First-principles data

With HSE06 hybrid DFT, we obtain for a fluorine substitutional on oxygen complexed with a calcium substitutional on lanthanum (F_O–Ca_La) in rhombohedral LaAlO3 (lowest formation energy configuration for each q) (remark: rough, as the host's stress is far from linear; depends on the cell's size; not checked against measurements) a pressure coefficient of the transition level's height above the valence band (+1/0) of -4 meV/GPa and a pressure coefficient of the transition level's depth below the conduction band (+1/0) of -5 meV/GPa.